| formula | space group | system | functional | remark | result | measured |
|---|---|---|---|---|---|---|
| Cd<sub>2</sub>HfO<sub>6</sub>Si | Cm, monoclinic | - | DFT-PBEsol | doubtful: the cell and its end members may not have kept one structure | ΔH<sub>mix</sub> relative to CdHfO<sub>3</sub> (Cm) and CdSiO<sub>3</sub> (Cm) 29.73 meV atom⁻¹ | - |
| SiGe | Iba2 | (100) surface, 10.2 Å film, hydrogen-capped | DFT-PBEsol | doubtful: the gap is so narrow that the bands may be crossed or inverted | computed E<sub>g</sub> 0.09 eV | Si0.5Ge0.5 (alloy, amorphous): optical gap 1.45 eV (film, hydrogenated a-Si,Ge:H, about 50 at.% Ge, glow discharge, Tauc plot) |